Computed values

Calculations on LiScSe2 (space group P3m1) with HSE yield a formation enthalpy of -1.79 eV/atom.
With PET-OMat-S (machine-learned potential), we obtain for PbSn2ZnS4 (space group P2/m) (remark: without LO-TO splitting) a highest phonon wavenumber at q = 0 (without LO–TO splitting) of 242 cm⁻¹.
With r²SCAN, we obtain for Ti2W10Al3Cu (space group Fmm2) (under biaxial strain of +1.5% in the (001) plane) a mean atomic volume of 15.6 Å³/atom.
With MACE-MPA-0 (machine-learned potential), we obtain for YIn2Ga2N5 (space group Immm) a formation enthalpy of -0.21 eV/atom.
With GGA-PBEsol, we obtain for HfFeRhIn (space group F-43m) a lowest zone-centre optic mode frequency (negative when imaginary) of 161.1 cm⁻¹.
Calculations on Ge6SSe4Te (space group P3m1) with r²SCAN yield a mean atomic volume of 23.9 Å³/atom.
Calculations on VRh8 (space group I4/mmm) with GGA-PBEsol yield a lowest zone-centre optic mode frequency (negative when imaginary) of 143.0 cm⁻¹.
Calculations on MgGeSi2N4 (space group I-4) with r²SCAN (remark: doubtful: the gap is so narrow that the bands may be crossed or inverted) yield a theoretical VBM–CBM gap of 0.04 eV.
Calculations on Hf5C4S (space group R-3m) with OFR2 yield a near-Fermi-level density of states (DOS, window half-width ≈ 0.2 eV) of 0.419 states/eV per atom.
Calculations on ScFeC2 (space group Amm2) with HSE yield a total magnetic moment per atom of 0.44 μ_B/atom.
Calculations on cubic perovskite SrNbO3 (under biaxial strain of +1% in the (001) plane) with GGA-PBEsol yield a near-Fermi-level density of states (DOS, window half-width ≈ 0.2 eV) of 0.242 states/eV per atom, an elastic strain energy of 2.958 meV atom⁻¹ and a half-trace of the in-plane stress tensor (compression negative) of 3.814 GPa.
With TASK, we obtain for Cr7Ga3 (space group C2/m) (+4.5% [010] uniaxial strain) a total magnetic moment per atom of 1.87 μ_B/atom.
With GGA-PBEsol, we obtain for Co6Sn5Al (space group Cmmm) (FM state) a mean atomic volume of 14.3 Å³/atom.
Measurements on HfS2 (hexagonal, P-3m1) find a density of 6 g/cm³. Calculations on HfS2 (space group Fd-3m) with HSE06+D3 yield a lattice parameter a of 10.26 Å, a mass density of 5.966 g/cm³, an average nearest-neighbor distance ⟨d_NN⟩ of 2.534 Å and a minimum Hf–neighbor distance d_min of 2.534 Å.
As measured, CdSe (P63mc) has a bulk modulus of 54 GPa (polycrystal, 298 K). Calculations on zinc-blende CdSe (space group F-43m) with GGA-PBEsol yield a bulk modulus B of 52 GPa.
With LDA, we obtain for BeSnPBi (space group Cc) a near-Fermi-level density of states (DOS, window half-width ≈ 0.2 eV) of 0.034 states/eV per atom.